Simulation summary

pyridine adsorbed on bare monoclinic ZrO2(-111) (coverage 0.75 × 10¹⁴ cm⁻², molecular state) was studied in r2SCAN+rVV10, where its shortest bond from adsorbate N to surface Zr equals 2.41 Å.